First-principles data

(111) face of molybdenum with one rhodium atom incorporated substitutionally in its first atomic layer by rev-vdW-DF2 → height h of Rh above the top atoms of the bare surface 0.00 angstrom, displacement Δr of Rh from its nominal lattice site 0.00 angstrom, shortest Rh–Mo distance 2.48 angstrom, net Bader charge of Rh -0.72 e, maximum displacement of the host atoms 0.03 angstrom